Computed values

amorphous HfO₂ surface bearing 6.7 OH groups per nm², full inhibitor layer of (dimethylamino)dimethyl(octyl)silane (bound by SiMe2(nOct)(NMe2) + H* → SiC10H23* + C2H7N), 1.19 nm² cell, 2.5 molecules per nm² by ωB97M-V//r2SCAN+rVV10 (remark: r2SCAN+rVV10 missed its lab check on layers' densities and losses; one patch of a glass that a learned potential made; sensitive to the site; this layer may not form) -> mean reaction energy per molecule -1.33 eV
W(110), with half a layer of O in threefold hollows (2×1), full inhibitor layer of aniline (bound by aniline → C6H6N* + ½ H2), 1.70 nm² cell, 3.5 molecules per nm² by rev-vdW-DF2//r2SCAN+rVV10 (remark: r2SCAN+rVV10 missed its lab check on layers' densities and losses) -> mean reaction energy per molecule -1.19 eV
TiN(100) (clean surface), full inhibitor layer of pinacolborane (bound by HBpin → HBpin*), 1.78 nm² cell, 2.2 molecules per nm² by RPBE//r2SCAN+rVV10 (remark: r2SCAN+rVV10 missed its lab check on layers' densities and losses; its electronic state is in doubt) -> mean reaction energy per molecule 0.30 eV
clean c-TaN(100), distorted, full inhibitor layer of 3-hexyne (bound by hexyne → C6H9* + ½ H2), 1.54 nm² cell, 3.2 molecules per nm² by optB88-vdW//r2SCAN+rVV10 (remark: r2SCAN+rVV10 missed its lab check on layers' densities and losses; its electronic state is in doubt) -> mean reaction energy per molecule -2.01 eV